Calculated properties

LiSiH₆I (space group #1) by r2SCAN+rVV10 => electron mass (at 11° from [101]) 0.36 m_e, electron mass (at 16° from the normal to the ac plane) 0.67 m_e, electron mass (at 15° from [1−1−1]) 1.1 m_e
Sc-Mg-Fe compound Sc₂Mg₂Fe (space group #139) by r2SCAN meta-GGA => permittivity at 633 nm (ε1) -8.1, permittivity at 633 nm (ε2) 20
silver phosphide AgP₂ (space group #14) by r2SCAN shifted to the HSE06 gap => computed onset above band gap 0.44 eV, onset of direct absorption at 10 per μm 2.18 eV, direct absorption at 589 nm 6.9 per μm, efficiency of an ideal solar cell 0.5 μm thick by direct absorption 22.5 %
IrPdGe2 (space group Pmn21) by r2SCAN meta-GGA => field gradient Vzz (Pd) 5.43 ×10²¹ V/m², field gradient's asymmetry (Pd) 0.64, quadrupole coupling size (Pd) 86.7 MHz, highest NQR line (Pd) 24.3 MHz